DFT results

Crystal & Symmetry & Theory & Result & lab value \\
\hline
GdSi & Pnma, orthorhombic & r2SCAN+D4 & formation energy -0.86 eV per atom & - \\
zinc-blende BP & F-43m, cubic & vdW-DF-cx & longitudinal speed of sound 11.3 km/s; transverse speed of sound 7.36 km/s; Debye temperature 1055 K & Debye temperature = 980 K (sphalerite, approximate) \\